First-principles data

Y2TeSe2 (Immm) by DFT-HSE06 => calculated E_g (direct) 2.56 eV, calculated band gap with SOC 1.96 eV
(103)-oriented tetragonal intermetallic BaZnGa3 surface (I4mm) by DFT-r2SCAN => surface formation energy 0.84 J/m²
Ge2SeS (Pmc21), (001) surface by r2SCAN+rVV10 => surface formation energy 0.26 J/m²
rhombohedral zinc indium telluride (Zn3In2Te6) (R3) by r2SCAN+rVV10 => average volume per atom 31.5 Å3/atom